α-quartz silicon(IV) oxide in #154, Fe_i, total magnetic moment 4 μB for q = +2 and 3 μB for q = +1 / DFT (r2SCAN) (remark: such values missed their lab check) / ΔE_rel at q = +2, initial geometry q = +1 0.99 eV / ΔE_rel at q = +1, initial geometry q = +2 1.23 eV
diamond cubic elemental silicon, Au_Si–Al_Si, total magnetic moment 1 μB for q = +1 and 2 μB for q = 0 / DD-r²SCAN (remark: the spin is unsure; such values missed their lab check) / ΔE_rel at q = +1, initial geometry q = 0 0.05 eV / dimensionless Huang–Rhys coupling constant S for the defect relaxing in charge state +1 from its charge 0 geometry 3.3 / effective phonon energy at charge +1, +1/0 configuration coordinate 15 meV / ΔE_rel at q = 0, initial geometry q = +1 0.07 eV / dimensionless Huang–Rhys coupling constant S for the defect relaxing in charge state 0 from its charge +1 geometry 4.2 / effective phonon energy at charge 0, +1/0 configuration coordinate 16 meV
α-aluminum(III) oxide, Se_O, N↑ − N↓ equivalent to 1 μB at q = +3 and 0 μB at q = +2, higher-lying local minimum at q = +3 / HISS (remark: one charge is never the lowest (negative U); such values missed their lab check) / ΔE_rel at q = +3, initial geometry q = +2 1.41 eV / dimensionless Huang–Rhys coupling constant S for the defect relaxing in charge state +3 from its charge +2 geometry 31 / effective phonon energy at charge +3, +3/+2 configuration coordinate 38 meV / ΔE_rel at q = +2, initial geometry q = +3 1.72 eV / dimensionless Huang–Rhys coupling constant S for the defect relaxing in charge state +2 from its charge +3 geometry 36 / effective phonon energy at charge +2, +3/+2 configuration coordinate 41 meV
β-trisilicon tetranitride in #176, C_i, total magnetic moment 0 μB for q = +4 and 1 μB for q = +3 / hybrid DFT (HSE06) (remark: an unsure charge correction; such values missed their lab check) / ΔE_rel at q = +4, initial geometry q = +3 1.44 eV / dimensionless Huang–Rhys coupling constant S for the defect relaxing in charge state +4 from its charge +3 geometry 18 / effective phonon energy at charge +4, +4/+3 configuration coordinate 75 meV / ΔE_rel at q = +3, initial geometry q = +4 1.21 eV / dimensionless Huang–Rhys coupling constant S for the defect relaxing in charge state +3 from its charge +4 geometry 16 / effective phonon energy at charge +3, +4/+3 configuration coordinate 72 meV